Cu2O (Pn-3m) / r2SCAN+rVV10 / bulk modulus: 132 GPa [measured: bulk modulus = 111.96 GPa (298 K, adiabatic)]
KBiTiVO6 (Pma2) / r2SCAN meta-GGA / bulk modulus: 64 GPa
GaAl4As5 (No. 4) / HSE06 hybrid DFT / calculated least direct gap: 2.24 eV / calculated band gap with spin-orbit coupling: 2.06 eV / density: 4.00 g/cm³ / energy above competing phases: 9 meV/atom
K3(O2)Br (No. 123) / r2SCAN+rVV10 / bulk modulus: 26 GPa
Lu3ZnAs3Te (No. 217) / r2SCAN meta-GGA / density: 8.19 g/cm³ / energy above competing phases: 141 meV/atom / cohesive energy: 4.44 eV/atom / states at Fermi level: 0.03 per eV per atom
AgTiS2 (No. 194) / r2SCAN meta-GGA / bulk modulus: 78 GPa
Ga4SnS4 (Pa-3) / HSEsol / calculated least direct gap: 2.80 eV / calculated band gap with spin-orbit coupling: 2.73 eV / density: 4.44 g/cm³ / energy above competing phases: -3 meV/atom
ZnWNF5 (P4) / r2SCANh / electronic permittivity: 2.61 / lowest optical vibration at Γ: 91 cm⁻¹ / highest vibration at Γ, with the longitudinal shift: 1138 cm⁻¹
BiNi2Au5O12 (No. 8) / r2SCAN+U / volume: 17.4 Å³ per atom
ZrNbN (No. 129) / isotropic Eliashberg theory in r2SCAN / superconducting temperature by isotropic Eliashberg theory: 2.1 K
CaMnGe (No. 62) / r2SCAN meta-GGA / density: 4.42 g/cm³ / energy above competing phases: 40 meV/atom / cohesive energy: 3.64 eV/atom
InGa3As4 (I-42m), temperature: 300 / r2SCAN+rVV10 / lattice thermal conductivity along c at 300 K by the Boltzmann equation in r2SCAN: 21.01 W/(m K)
Al2GeTe (I-42d), temperature: 300 / HSE06 hybrid DFT / lattice thermal conductivity along c at 300 K by the Boltzmann equation in HSE06: 21.61 W/(m K)
IrGe (Pnma) / r2SCAN meta-GGA / bulk modulus: 185 GPa
CF4 phase II, (001) slab / r2SCAN+rVV10 / surface energy: 0.09 J/m²
AlSnNbO6 (No. 102) / SCAN / density: 5.71 g/cm³
CaAl2Si2 (No. 164) / r2SCAN meta-GGA / shear modulus: 47 GPa / Young's modulus: 113 GPa
Bi2Sb2Te3 (R-3m), (0001) surface / r2SCAN+rVV10 / surface energy: 0.20 J/m²
PbHgO3 (No. 167) / r2SCAN meta-GGA / energy of formation: -0.70 eV per atom
NaAsP2O7 (No. 1) / r2SCAN, on the structure from r2SCAN, of the electrons alone, at long wavelengths / refractive index in r2SCAN: 1.724 / birefringence in r2SCAN: 0.092
ScOBr (No. 59), temperature: 300 / Boltzmann equation in r2SCAN+rVV10 / mean lattice thermal conductivity at 300 K by the Boltzmann equation in r2SCAN: 5.71 W/(m K) / lattice thermal conductivity in its worst direction at 300 K by the Boltzmann equation in r2SCAN: 0.59 W/(m K) / ratio of the lattice thermal conductivity in r2SCAN with dispersion forces at 300 K in the best direction to that in the worst: 14.9 / mean width of the phonons, as a share of their frequency, in r2SCAN with dispersion forces at 300 K: 2.7 % / share of the lattice thermal conductivity that is tunnelling between modes at 300 K by the Boltzmann equation in r2SCAN: 3.00 %
Ni4Pd5 (I4/mmm) / r2SCAN meta-GGA / volume: 13.2 Å³ per atom
Re5Os8Cu (P-6m2) / Meep, on r2SCAN / wire-grid extinction ratio at 365 nm: 45.3 dB / wire-grid transmittance at 365 nm: 63 %
PtSnO4 (No. 113) / HSE06 hybrid DFT / lattice thermal conductivity along a at 300 K by the Boltzmann equation in HSE06: 30.55 W/(m K) / lattice thermal conductivity along b at 300 K by the Boltzmann equation in HSE06: 30.55 W/(m K) / lattice thermal conductivity along c at 300 K by the Boltzmann equation in HSE06: 43.45 W/(m K) / free path beyond which half of the heat is carried at 300 K by the Boltzmann equation in HSE06: 85.2 nm / mean lattice thermal conductivity with one isotope of each element at 300 K by the Boltzmann equation in HSE06: 36.02 W/(m K) / share of the heat-carrying phonons' scattering that is by four-phonon collisions at 300 K by the Boltzmann equation in HSE06: 10.0 %